First-principles data

Rh4BiGd3O14 [R-3m] by r²SCAN => zz component of the Gd electric-field-gradient tensor in its principal axis system -22.9 ×10²¹ V/m², Gd quadrupolar asymmetry parameter ηQ 0.12, modulus of the gadolinium nuclear quadrupole coupling e²Qq/h 703 MHz, highest Gd NQR frequency 353 MHz, zz component of the Bi electric-field-gradient tensor in its principal axis system -8.34 ×10²¹ V/m², Bi quadrupolar asymmetry parameter ηQ 0.00
Cr2Ga2Bi2O9 [Pbam] by r2SCAN+U => E_f -2.00 eV per atom
AuPtPdNi [P4mm] by r²SCAN => modulus of the palladium nuclear quadrupole coupling e²Qq/h 3.64 MHz, highest Pd NQR frequency 1.09 MHz
Ba3NiC3N3 [P63/m] by r²SCAN => L* value 66, color coordinate a* -5, CIE 1976 b* coordinate 16, CIELAB chroma C* 16
NiPt6Ge [Fmmm] by r²SCAN => average net Bader charge per Ni atom 0.44 e, average net Bader charge per Pt atom -0.21 e, average net Bader charge per Ge atom 0.82 e
Ba3Hg10In [Immm] by r²SCAN => L* value 83, color coordinate a* 1, CIE 1976 b* coordinate 0.00, CIELAB chroma C* 1
Tl2CuSnCl6 [Fm-3m] by r2SCAN+rVV10 => mean atomic volume 25.6 Å³/atom
CdLaRbS3 [Cmcm] by HSE => calculated lowest direct bandgap 3.51 eV, calculated band-gap energy (incl. SOC) 3.49 eV